[PET-OMAD-S+D3(BJ) (machine-learned potential)] Si5C4Ge [I-4]: average volume per atom = 11.7 Å³/atom
[DFT (PBEsol)] Ca2ZrTiO6 [P4/mmm]: min. optical phonon freq. at Γ (imag. as negative) = -242.8 cm⁻¹
[DFT (PBEsol)] PbSrF2I2 [R-3m, No. 166]: formation energy = -2.23 eV per atom
[r2SCAN meta-GGA] Ni4AuCuSn2 [Amm2]: mean density of states in a window of roughly ±0.2 eV centred on EF = 0.564 states/eV per atom
[PW91] Sr2HfMnO6 [P4/mmm], +2.4% biaxial strain in the (001) plane (remark: not the ground state): calculated energy gap = 0.00 eV
[DFT (PBEsol)] CsPbCl3 [Pm-3m, No. 221], with the lattice vectors of CsPbBr3: calculated minimum direct band gap = 2.465 eV
[rSCAN] tetragonal HfO2, +2% (001) biaxial strain: calculated minimum direct band gap = 4.946 eV [observed: unstrained HfO2 (phase not stated): smallest direct gap = 5.9 eV]
[GW (G₀W₀@PBE)] ScAsSe2Te [R3m] (remark: doubtful: the step to a band edge, which was taken from another method's bands, may not hold here): calculated energy gap = 0.54 eV
[DFT-LDA] VTiSi2 [Cmmm, No. 65], with the lattice vectors of HfTiSi2: calculated energy gap = 0.00 eV
[revPBE] wurtzite Si0.5Ge0.5 [P63mc, No. 186]: calculated energy gap = 0.52 eV [observed: Si0.5Ge0.5 (alloy, amorphous): optical gap = 1.43 eV (film, hydrogenated a-Si,Ge:H, about 50 at.% Ge, magnetron sputtered, Tauc plot)]
[DFT-LDA] AgInSn [F-43m]: mean density of states in a window of roughly ±0.2 eV centred on EF = 0.316 states/eV per atom, mean Fermi speed = 9.659 10⁵ m/s
[Stillinger-Weber (force field)] Cd4TeS3 [P-43m] (remark: without LO-TO splitting): highest phonon wavenumber at q = 0 (without LO–TO splitting) = 366 cm⁻¹
[DFT (PBE)] ReO3-type WO3, -3% (110) biaxial strain: strain energy Es = 37.56 meV atom⁻¹, mean in-plane stress σ∥ (positive = tensile) = -14.63 GPa
[GFN1-xTB (tight binding)] In4AlP5 [R3m]: isotropic shear modulus μ (Hill approximation) = 26.45 GPa, aggregate Young's modulus Y (VRH) = 70.20 GPa, single-crystal elastic constant C11 = 106.0 GPa, single-crystal elastic constant C12 = 50.94 GPa, single-crystal elastic constant C13 = 44.20 GPa, single-crystal elastic constant C33 = 117.3 GPa
[DFT (PBE)] Mg3Y2As4 [P-43m, No. 215], +0.75% (001) biaxial strain: effective mass of electrons = 0.44 m_e
[optB86b-vdW] Ta2RuCo [P4/mmm, No. 123] (remark: not the ground state): average volume per atom = 14.9 Å³/atom
[GFN1-xTB (tight binding)] InGa4AlP6 [Cm, No. 8], +1.5% (100) biaxial strain: average volume per atom = 23.2 Å³/atom
[DFT (PBEsol)] TaSiCSn [Pmm2] (remark: without LO-TO splitting): highest phonon wavenumber at q = 0 (without LO–TO splitting) = 817 cm⁻¹
[DFT (PBEsol)] TaTiN2 [Imm2, No. 44], +1% (010) biaxial strain: average volume per atom = 10.3 Å³/atom
[r2SCAN meta-GGA] ordered Cd0.5Hg0.5S [R3m, No. 160], (0001) biaxial strain, ε∥ = +2.4%, ε⊥ = 0: ⟨dNN⟩ = 2.593 angstrom, minimum first-shell distance around S = 2.586 angstrom, longest S bond length in the first coordination shell = 2.611 angstrom
[DFT (PBEsol)] Ti3Nb3Al2C4 [P-3m1, No. 164]: average volume per atom = 12.8 Å³/atom
[revPBE+D3(BJ)] SD-Li2PNO2, +3% (010) biaxial strain: average volume per atom = 9.8 Å³/atom
[DFT (PBE)] Ta2F [C2/m, No. 12]: mean density of states in a window of roughly ±0.2 eV centred on EF = 0.608 states/eV per atom, mean Fermi speed = 4.994 10⁵ m/s
[DFT (PBE)] ordered WSe1.5S0.5, ultrathin sheet (remark: doubtful): CBM depth below vacuum = 3.69 eV